* defect chalcopyrite HgIn2Se4, temperature: 300: PET-OMAD, anharmonic (SCPH), static frequency at 300 K, on a structure that the potential relaxed and DFT didn't static SCPH frequency of the lowest zone-center optical mode at 300 K using an MLIP 42 cm^-1
* rhombohedral BiInTe2 in R-3m, temperature: 300: PET-OMAD, anharmonic (SCPH), static frequency at 300 K (on a structure that the potential relaxed and DFT didn't) static SCPH frequency of the lowest zone-center optical mode at 300 K using an MLIP 58 cm^-1
* tetragonal LiBi2 in P4/mmm, temperature: 300: PET-OMAD, anharmonic (SCPH), static frequency at 300 K (on a structure that the potential relaxed and DFT didn't) static SCPH frequency of the lowest zone-center optical mode at 300 K using an MLIP 14 cm^-1
* ThZrF8 in P-4, temperature: 300: PET-MAD, anharmonic (SCPH), static frequency at 300 K, on a structure that the potential relaxed and DFT didn't static SCPH frequency of the lowest zone-center optical mode at 300 K using an MLIP 69 cm^-1
* rhombohedral RbSbTe2 in R-3m, temperature: 300: PET-OMAD, anharmonic (SCPH), static frequency at 300 K (on a structure that the potential relaxed and DFT didn't) static SCPH frequency of the lowest zone-center optical mode at 300 K using an MLIP 53 cm^-1
* hexagonal Cs3TeS3Cl in P63mc, temperature: 300: PET-MAD, anharmonic (SCPH), static frequency at 300 K, on a structure that the potential relaxed and DFT didn't static SCPH frequency of the lowest zone-center optical mode at 300 K using an MLIP 18 cm^-1
* rhombohedral Ag2CaCdBr6 in R-3, temperature: 300: PET-OMAD, anharmonic (SCPH), static frequency at 300 K (on a structure that the potential relaxed and DFT didn't) static SCPH frequency of the lowest zone-center optical mode at 300 K using an MLIP 33 cm^-1
* cubic CsAlSiO4 in F-43m, temperature: 300: PET-MAD, anharmonic (SCPH), static frequency at 300 K, on a structure that the potential relaxed and DFT didn't static SCPH frequency of the lowest zone-center optical mode at 300 K using an MLIP 111 cm^-1